Simulation summary

Compound & Space group & Theory & Modulus of rigidity (G) [GPa] & Young's modulus [GPa] \\
\hline
LiNb2VRh4Sb3Te & P-42m, No. 111 & r2SCAN meta-GGA & 54 & 142 \\